Simulation summary

Formula  Theory  Remark  Result
Ge:Ga (N_Ga = 10^20.05 cm⁻³, T_growth = 900 °C)  HSE (25% exact exchange in Si, 33% in Ge) defect energies with mass action  -  log₁₀(p/cm⁻³) 20.05
GaAs co-doped with 10^20.52 cm⁻³ Zn and 10^17.3 cm⁻³ S and grown at 1000 °C with an anion share of 0.75  Ours   (r2SCAN)  -  log₁₀(p/cm⁻³) 20.52; log10 of the compensating charge concentration in cm⁻³ 17.51; log10 dopant solubility [cm^-3] 20.79; solute supersaturation Δμ -0.199 eV
CuInSe2, doped with 10^18 cm⁻³ P, grown at 600 °C with anion share 0.9 and copper share 0.8  Ours   (r2SCAN)  -  log₁₀(p/cm⁻³) 20.98; acceptor ionization energy 0.0386 eV; solute supersaturation Δμ 0.393 eV
CuGaSe2:Be ([Be] = 10^19.23 cm⁻³, growth temperature 490 °C, anion share 1, Cu share 1)  VASP (PBEsol with hybrid band edges)  -  log₁₀(p/cm⁻³) 17.19; acceptor ionization energy 0.0578 eV; solute supersaturation Δμ -0.139 eV
4H-SiC grown at T = 2100 °C with anion share 1 and doped with Al to 10^20.1 cm^-3  Ours   (r2SCAN)  -  log₁₀(p/cm⁻³) 19.57; log10 of the compensating charge concentration in cm⁻³ 15.38; solute supersaturation Δμ -0.485 eV
4H-SiC, doped with 10^17.8 cm⁻³ Al, grown at 1500 °C with anion share 1 and 10^−1 bar of hydrogen, annealed at 1200 °C  HSE06 defect energies in mass action  hydrogen from H2 or its compound with the anion, whichever gives it the lower chemical potential  log₁₀(p/cm⁻³) 16.91; solute supersaturation Δμ -0.997 eV
Si, doped with 10^20 cm⁻³ Ga and 10^18.8 cm⁻³ P, grown at 1200 °C  VASP (PBEsol with hybrid band edges)  -  log₁₀(p/cm⁻³) 19.97; log10 dopant solubility [cm^-3] 20.06; solute supersaturation Δμ -0.0379 eV
SnS co-doped with 10^16.5 cm⁻³ Na and 10^19.4 cm⁻³ Pb and grown at 350 °C with an anion share of 1  VASP (PBEsol with hybrid band edges)  -  log₁₀(p/cm⁻³) 18.61; acceptor ionization energy 0.00140 eV; log10 dopant solubility [cm^-3] 19.87; solute supersaturation Δμ -0.277 eV
ZnSe:Li (N_Li = 10^18.3 cm⁻³, T_growth = 1000 °C, anion share = 1)  VASP (PBEsol with hybrid band edges)  -  log₁₀(p/cm⁻³) 17.11; solute supersaturation Δμ -0.546 eV
4H-SiC grown at T = 1525 °C with anion share 0.8 and doped with Ga to 10^19 cm^-3  VASP (PBEsol)  -  log₁₀(p/cm⁻³) 18.25; log10 of the compensating charge concentration in cm⁻³ 13.76; solute supersaturation Δμ 0.181 eV
WSe2 grown in a hydrogen ambient (10^−3.5 bar, 1100 °C, anion share 0.3) with Nb at a doping level of 10^20.5 cm⁻³ and given a post-growth anneal at 425 °C  HSE06 defect energies with mass action  -  log₁₀(p/cm⁻³) 20.50; log10 dopant solubility [cm^-3] 21.03; solute supersaturation Δμ -0.353 eV
Be-doped (10^19.15 cm⁻³) GaP alloyed with 45% GaAs and grown at 900 °C with an anion share of 0.5  VASP (PBEsol with hybrid band edges)  -  log₁₀(p/cm⁻³) 19.15; log10 of the compensating charge concentration in cm⁻³ 16.7; solute supersaturation Δμ -0.263 eV
MoSe2, doped with 10^19.6 cm⁻³ Nb, grown at 900 °C with anion share 0.3 and 10^−3.5 bar of hydrogen, annealed at 425 °C  Ours   (r2SCAN)  -  log₁₀(p/cm⁻³) 19.25; solute supersaturation Δμ -0.674 eV
SnO:Na (N_Na = 10^19.05 cm⁻³, T_growth = 545 °C, anion share = 1)  HSE (33% exact exchange) defect energies in mass action  -  log₁₀(p/cm⁻³) 18.91; log10 of the compensating charge concentration in cm⁻³ 13.89; solute supersaturation Δμ -0.0831 eV
SnSe, doped with 10^18 cm⁻³ Na and 10^18.4 cm⁻³ Pb, grown at 400 °C with anion share 1  Ours   (r2SCAN)  -  log₁₀(p/cm⁻³) 19.73; acceptor ionization energy 0.00104 eV; log10 of the compensating charge concentration in cm⁻³ 12.14; log10 dopant solubility [cm^-3] 20.18; solute supersaturation Δμ -0.364 eV
CuGaO2:Mg ([Mg] = 10^20.4 cm⁻³, growth temperature 1100 °C, anion share 0.4, Cu share 1)  Ours   (r2SCAN)  -  log₁₀(p/cm⁻³) 20.00; solute supersaturation Δμ -0.686 eV